Computed values

At the DFT (r2SCAN) level, BeSi3As2 [I-4m2] shows a theoretical E_gap of 0.72 eV.